* hydroxyl-covered (0001) face of alpha-Al2O3 bearing 15.3 bridged OH groups per square nanometre, C atom (bonded to 3 H and N; one of 6 alike) of intact adsorbed Ga(NMe2)3, coverage = 0.73/nm2: HSE06 ΔSCF on r²SCAN+rVV10 geometries (remark: not checked against measurements) core-level C 1s binding-energy shift (relative to C bonded to 3 H and N in gaseous Ga(NMe2)3) -1.27 eV
* CHOH on Cp-precovered Rh(111) (1.9 Cp/nm²), A = 1.57 nm²: r²SCAN+rVV10//rev-vdW-DF2 (remark: the same calculation in rev-vdW-DF2 missed its lab check on clean surfaces; the slab's lower magnetic state isn't used; the clean surface's cell may differ in width) weakening of adsorption relative to the clean surface (positive if weaker) 0.03 eV
* amorphous InGaZnO4 cooled from the melt at 3 K/ps, O atom (bonded to 2 Ga and 1 Zn at 1.81 to 2.01 Å), pristine, quenched model 6: r2SCAN (remark: such values missed their lab check; a learned potential made the glass) ¹⁷O quadrupolar coupling constant C_Q 5.20 MHz, quadrupolar asymmetry parameter η_Q 0.36
* hydroxylated bixbyite In2O3(111), with 3.4 bridging OH per nm², reaction O-InMe2* → O-In(CH2)* + CH4 (hydrogen transfer between ligands; following O-H* + InMe3 → O-InMe2* + CH4; the grafted In is bonded to one O and one OH of the surface), 1.78 nm² cell: r²SCAN+rVV10 (remark: not checked against measurements; charge probably enters the slab's conduction band, so it's sensitive to the k-mesh and method) desorption energy E_des (gaseous product) 0.17 eV